Computed values

Within PET-OMat-S (machine-learned potential), Zn2HgMgTe4 in Cm is found to have a bulk modulus B of 37 GPa. Within HISS, ZnCuPt2 in P4/mmm is found to have a bulk modulus B of 196 GPa. Within LDA, Rb4HI3 in Pm-3m is found to have a bulk modulus B of 14 GPa. SnPbAg2Cl6 in R3 was studied in PBE0, where its bulk modulus B equals 15 GPa. Within PBEsol, SnPb4Te5 in Immm is found to have a bulk modulus B of 45 GPa. MoCaPb2O6 in C2/m was studied in HISS, where its bulk modulus B equals 102 GPa. Within PET-OMAD-S (machine-learned potential), YLa3S4 in Cmmm is found to have a bulk modulus B of 78 GPa. Within PET-OMat-S+D3(BJ) (machine-learned potential), In2Bi2Sr3BaS10 in Cm is found to have a bulk modulus B of 46 GPa. Within PBEsol, YLiS2 in P3m1 is found to have a bulk modulus B of 48 GPa. ordered Sr0.75Ca0.25Se in Cmmm was studied in PBEsol, where its bulk modulus B equals 47 GPa. Within SevenNet-l3i5+D3(BJ) (machine-learned potential), NaInPbO4 in I-4 is found to have a bulk modulus B of 30 GPa. RuY2Ca in P4/mmm was studied in PBEsol, where its bulk modulus B equals 49 GPa. Within PET-OMat-S (machine-learned potential), LuScSe2 in P4/mmm is found to have a bulk modulus B of 76 GPa. YCu2Si in P63/mmc was studied in PBEsol, where its bulk modulus B equals 109 GPa. ThLaSe4Cl4 in C2 was studied in rVV10, where its bulk modulus B equals 24 GPa. Within PBEsol, NiLa2Sb in Amm2 is found to have a bulk modulus B of 60 GPa.